Crystal	Space group	Functional	Result
La2MgIr2	P4/mbm, No. 127	r2SCAN meta-GGA	energy of formation -0.61 eV/atom
Pd7Te3	C2/m, No. 12	r2SCAN meta-GGA	permittivity at 633 nm (ε1) -5.4; permittivity at 633 nm (ε2) 19
K2Cu3As4O12	C2/m, No. 12	r²SCAN+U	electrons per atom (filled shells, K 3p) 6.0; band centre from the valence band top (filled shells, K 3p) -11.60 eV; electrons per atom (filled shells, Cu 3d) 9.2; band centre from the valence band top (filled shells, Cu 3d) -3.28 eV; electrons per atom (filled shells, As 4s) 0.9; band centre from the valence band top (filled shells, As 4s) -7.60 eV
C12H11BrN2O2S	P-1	r²SCAN+rVV10	hole mass (at 14° from [011]) 1.6 m_e; hole mass (at 8° from [01−1]) 6.3 m_e; hole mass (at 2° from the normal to the bc plane) 26 m_e
CsTaSe3	P63mc, No. 186	r²SCAN+rVV10	electrons per atom (filled shells, Cs 5p) 6.0; band centre from the valence band top (filled shells, Cs 5p) -8.26 eV; electrons per atom (filled shells, Ta 5d) 3.7; electrons per atom (filled shells, Se 4p) 4.6; band centre from the valence band top (filled shells, Se 4p) -2.57 eV
CeFe2Ge2	I4/mmm, No. 139	r2SCAN meta-GGA	nearest neighbours (Fe–Ge) 2.48 Å; nearest neighbours (Ce–Ge) 3.11 Å
RhPt2Ga2	P-3m1, No. 164	r2SCAN meta-GGA	elastic constant (C11) 279 GPa; elastic constant (C12) 140 GPa; elastic constant (C13) 139 GPa; elastic constant (C33) 281 GPa; elastic constant (C44) 58.0 GPa; elastic constant (C14) -4.6 GPa
Y6BiSb3Te2	C2/m, No. 12	r²SCAN+rVV10	band centre from the Fermi level (filled shells, Te 5p) -4.32 eV
MgTaRuRh	F-43m	r2SCAN meta-GGA	permittivity at 633 nm (ε1) 4.3; permittivity at 633 nm (ε2) 21
Li3Cr2TiSe6	C2/m, No. 12	r2SCAN meta-GGA	effective density of valence states at 300 K 3.6e+20 per cm³; distance to the next valence band of its spin 0.64 eV; distance to the valence top of the other spin 0.74 eV
K5AuBr4	C2/m, No. 12	r²SCAN + SOC	valence spin splitting 0.00 meV; valence spin splitting coefficient α 0.00 eV Å; conduction spin splitting 0.00 meV; conduction spin splitting coefficient α 0.00 eV Å
Mg2SiO4 (dimagnesium silicate)	Cmc21, No. 36	r2SCAN meta-GGA	elastic constant (C44) 146 GPa; elastic constant (C55) 69.3 GPa; elastic constant (C66) 44.3 GPa
TlVI4	P-1, No. 2	r²SCAN+U+rVV10	energy above hull 51 meV/atom; density 5.68 g/cm³; formation energy with spin-orbit coupling -0.548 eV/atom
TiPd4Al3	R-3m	r2SCAN meta-GGA	electrons per atom (filled shells, Ti 3d) 2.8; band centre from the Fermi level (filled shells, Ti 3d) -2.53 eV; electrons per atom (filled shells, Pd 4d) 9.3; band centre from the Fermi level (filled shells, Pd 4d) -4.14 eV; electrons per atom (filled shells, Al 3p) 2.3; band centre from the Fermi level (filled shells, Al 3p) -4.02 eV
C11H11NO5	P-1, No. 2	r2SCAN meta-GGA	r2SCAN gap without the coupling 2.87 eV
Sr3AuN	Pm-3m, No. 221	r²SCAN+rVV10	nearest neighbours (Sr–N) 2.57 Å; nearest neighbours (Sr–Au) 3.63 Å